[PBEsol, fully quasi-harmonic] ThRu₂SiC (Cmcm): mean linear thermal expansion coefficient at room temperature (full QHA, PBEsol) = 5.9 ppm/K
[DFT-r2SCAN] SrCuSn₃ (I4mm): magnetic moment = 0.0 μB per atom